Calculated properties

* Cu11Sc3 (space group Immm, #71): r2SCAN meta-GGA average volume per atom 14.1 Å³ per atom